Compound, Case, Functional, Remark, Result
bare W(110), "reaction [C6H5N]H* + Ta(NtBu)(NMe2)3 → [C6H5N]Ta(NtBu)(NMe2)2* + HNMe2 (Ta(NtBu)(NMe2)3 = (tert-butylimido)tris(dimethylamido)tantalum) at a full inhibitor layer of aniline (bound by aniline → C6H6N* + ½ H2; 2.0 per nm²), 1.48 nm² cell, gas at 10 Pa", transition-state theory on optB88-vdW//r2SCAN+rVV10, not checked against measurements; with estimated vibrations, "base-10 logarithm of the per-site net rate in s⁻¹ at 150 °C, assuming no competing reactions -2.4; base-10 logarithm of the per-site net rate in s⁻¹ at 250 °C, assuming no competing reactions -3.2; base-10 logarithm of the per-site net rate in s⁻¹ at 350 °C, assuming no competing reactions -3.8"
amorphous SiO2 surface bearing 4.1 OH groups per nm², "reaction O-H* + MoF6 → O-MoF5* + HF at a full inhibitor layer of (dimethylamino)trimethylsilane (bound by SiMe3(NMe2) + H* → SiC3H9* + C2H7N; 2.8 per nm²), at a gas pressure of 10 Pa, in a 1.45 nm² simulation cell", transition-state theory on r2SCAN+rVV10, not checked against measurements; one patch of a glass that a learned potential made; the slab has a lower form; with estimated vibrations, "base-10 logarithm of the per-site net rate in s⁻¹ at 250 °C, assuming no competing reactions -13.8; base-10 logarithm of the per-site net rate in s⁻¹ at 400 °C, assuming no competing reactions -10.6; base-10 logarithm of the per-site net rate in s⁻¹ at 550 °C, assuming no competing reactions -8.4"